[PBE+D3(BJ)] rhombohedral scandium(III) telluride (Sc2Te3) (space group R-3m, No. 166), two-dimensional (2D) nanosheet, 1 layer: formation energy from the elements = -1.10 eV per atom
[PET-MAD-S 1.6 (machine-learned potential)] orthorhombic Zn2Al3 (space group Immm, No. 71): formation energy from the elements = 0.04 eV per atom
[PBEsol+D3(BJ)] orthorhombic lithium indium diselenide (remark: doubtful: it includes the strain energy of another functional's geometry): formation energy from the elements = -0.78 eV per atom
[PBE+rVV10L] B6N3SbP2 (space group P31m) (remark: doubtful: it includes the strain energy of another functional's geometry): formation energy from the elements = 0.10 eV per atom
[MS2] rhombohedral PbZnSe2 (space group R3m, No. 160) (remark: doubtful: it includes the strain energy of another functional's geometry): formation energy from the elements = -0.37 eV per atom
[SevenNet-0 (machine-learned potential)] tetragonal MoCrB2 (space group I41md, No. 109): formation energy from the elements = -0.58 eV per atom
[PBE+D3(BJ)] rhombohedral Hf3Se5Te (space group R3, No. 146), two-dimensional (2D) nanosheet, 1 layer: formation energy from the elements = -1.14 eV per atom
[PBE+D3] orthorhombic AgLiS (space group Cmcm, No. 63) (remark: doubtful: it includes the strain energy of another functional's geometry): formation energy from the elements = -0.69 eV per atom
[PW91] rhombohedral ZnHfO3 (space group R3c, No. 161) (remark: doubtful: it includes the strain energy of another functional's geometry): formation energy from the elements = -2.63 eV per atom
[SCAN] monoclinic ordered MgHf0.5Zr0.5TiO5 (space group Cm, No. 8) (remark: doubtful: it includes the strain energy of another functional's geometry): formation energy from the elements = -3.48 eV per atom
[r²SCAN] BaCoO2 (space group P3121) (remark: doubtful: it includes the strain energy of another functional's geometry): formation energy from the elements = -1.92 eV per atom
[r²SCAN] tetragonal Nb2Cr2CN (space group P4mm, No. 99): formation energy from the elements = -0.56 eV per atom